γ-CuTi, (110) facet, 6.6 Å film; PET-MAD-S 1.6 (machine-learned potential); E_surf 2.2 J/m2
NiMoSi (F-43m, No. 216), (110) facet, 7.9 Å film; DFT-PBE; E_surf 1.7 J/m2
tetragonal LaC2, (110) facet, 5.6 Å film; DFT-PBE; E_surf 0.6 J/m2
WGeSi (I4mm, No. 107), (100) facet, 4.9 Å film; DFT-PBE (remark: doubtful: it includes the strain energy of another functional's geometry); E_surf 2.1 J/m2
InTe (Fm-3m, No. 225), (110) facet, 20.0 Å film; PET-OMat-S (machine-learned potential); E_surf 0.2 J/m2
Mo2W2Nb (Fmmm, No. 69), (010) facet, 4.5 Å film; MACE-MPA-0 (machine-learned potential); E_surf 2.7 J/m2
NiPtRu2 (P3m1, No. 156), (11-20) facet, 8.1 Å film; DFT (LDA) (remark: doubtful: it includes the strain energy of another functional's geometry); E_surf 3.4 J/m2
Sn2Ag (Fm-3m, No. 225), (111) facet, 7.9 Å film; PET-OMat-S (machine-learned potential); E_surf 0.3 J/m2